First-principles data

formula  system  theory  remark  potential energy change ΔE$_{pot}$ from the resting slab and far-off projectile [eV]
a-SiO$_{2}$ bearing 4.1 Si–CH$_{3}$ groups per nm²  one impact of a neutral 35 eV Ar atom, polar angle 0°, aim offset 0.1 Å from the middle of the largest open gap between the top atoms, incoming line 1.83 Å from O (1.7 Å below top) and 1.53 Å from O (2.5 Å below top), 0 K substrate, at the moment the projectile feels the largest force  PBEsol on r²SCAN geometries  not checked against measurements; one trajectory, not a mean; a learned potential made the glass  14.81
bromine-terminated silicon (100) in the 2×1 reconstruction (one Br at each end of every dimer)  one impact of a neutral 50 eV Ar atom, normal incidence at 0 K, aimed 0.1 Å off the highest Si, the path missing an Br 2.1 Å above the top by 0.77 Å and a top-level Si by 0.10 Å, when the force on the projectile is largest  RPBE on r²SCAN geometries  not checked against measurements; one trajectory, not a mean  25.92